Calculated properties

| Formula | Case | Functional | Remark | EB(Ru 3d5/2) (EF = 0, calibrated to one experimental line) [eV] | Ru 3d5/2 relative binding energy (substrate line set to zero) [eV] |
|---|---|---|---|---|---|
| bare Ru(0001) surface | surface Ru atom (bonded to 9 Ru, and to N of the adsorbate; 0.1 Å above the adsorbate-free surface's top heavy atom; one of 2 alike) beside the adsorbed product of the step NH2* → NH* + H* (earlier: NH2 is adsorbed alone), coverage 0.99 per nm² | RPBE ΔSCF on r²SCAN+rVV10 geometries | the product may have lower forms | 279.90 | -0.09 |